{"formula": "magnesium tin nitride", "sg": "P3m1", "xc": "PET-MAD-S 1.6 (machine-learned potential)", "remark": "without LO-TO splitting", "highest phonon wavenumber at q = 0 (without LO–TO splitting) [cm⁻¹]": 685}
{"formula": "ZrW5N6", "sg": "C2/m", "xc": "MACE-MPA-0 (machine-learned potential)", "ΔHf [eV atom⁻¹]": -0.31}